Computed values

[r²SCAN] NaBaBr3 [Cmcm, #63]: electronic contribution to the dielectric constant from r2SCAN = 3.09
[r²SCAN+rVV10] Si3As4O12 [C2]: pressure coefficient of the mean refractive index = 21.37 10⁻³ per GPa, maximum stress-optic coefficient = 27.6 per TPa, maximum acousto-optic figure of merit M_2 for longitudinal waves = 39.71 10⁻¹⁵ s³/kg, Brillouin figure (n⁷p²/ρv)_max = 847.6 10⁻⁹ m² s/kg
[r²SCAN] ordered Ba0.5Sr0.5Ag2 [P6/mmm, #191]: magnetization M = 0.00 μB per atom
[r²SCAN+rVV10] NbF4 [I4/mmm, #139], temperature: 300: Γ_4ph/Γ_total of heat-carrying phonons at room temperature (r2SCAN, BTE) = 30.9 %, phonon mean-free-path at a normalised accumulated thermal conductivity of 0.5 at room temperature (Peierls–Boltzmann equation, r²SCAN) = 4.4 nm
[revTPSS] Sc2Fe3Al [R-3m, #166]: calculated band gap E_g = 0.00 eV
[r²SCAN] PbTi2SnW2O12 [C2, #5]: calculated band gap E_g = 1.87 eV
[r²SCAN] Zn4P6N12S [I-43m], (321) surface (remark: may be polar): E_surf = 2.15 J m⁻²
[r²SCAN] Mg2Zn [Pnnm, #58]: V/N = 19.4 Å³ per atom
[r²SCAN] Ni9In7Ga2 [P6/mmm, #191]: plasma energy ħω_p (r2SCAN) = 4.89 eV, electrical resistivity due to phonon scattering at 77 K, calculated with Ziman's formula and the r2SCAN functional = 1.70 μΩ-cm, Drude relaxation time at room temperature (r2SCAN) = 19.6 fs, r2SCAN phonon-limited TCR at room temperature = 0.359 % per K, maximum-to-minimum directional resistivity ratio = 5.94, electron-phonon resistivity at room temperature along the direction of highest conductivity = 4.64 μΩ-cm
[r²SCAN] SrS2O6 [R-3m], (10-11) surface: E_surf = 0.13 J m⁻²
[r²SCAN] ordered Zr0.8Ti0.2N [I4/m, #87]: V/N = 11.6 Å³ per atom
[r²SCAN] ZrSn2Se4 [Pbam, #55]: incompressibility = 14 GPa
[r²SCAN] Sc4MgPdAu9 [I4, #79]: phonon-limited resistivity at room temperature along the most conductive direction (r2SCAN) = 17.19 μΩ-cm, maximum-to-minimum directional resistivity ratio from the r²SCAN functional = 1.10, electrical resistivity due to phonon scattering at 77 K, calculated with Ziman's formula and the r2SCAN functional = 3.47 μΩ-cm, r2SCAN phonon-limited TCR at room temperature = 0.353 % per K, Drude relaxation time at room temperature (r2SCAN) = 17.9 fs, plasma energy ħω_p (r2SCAN) = 3.87 eV
[r²SCAN with independent particles and G0W0's gap, at long wavelengths] Zr4O7(O2) [P1, #1]: independent-particle birefringence Δn in the long-wavelength limit = 0.053, n(0) (IPA) = 2.11
[Boltzmann equation in r²SCAN] VCr2MnAl [R3m, #160], temperature: 300 (remark: without scattering by spins): Tr(κ_L)/3 (r2SCAN, T = 300 K) = 43.6 W/m-K, smallest principal value of the lattice thermal conductivity tensor at room temperature from the Boltzmann transport equation with r²SCAN = 41.20 W/m-K, ratio of maximum to minimum directional lattice thermal conductivity at room temperature from the Boltzmann transport equation with the r2SCAN functional = 1.09
[HSE] alpha-PdCl2: calculated band gap E_g = 2.42 eV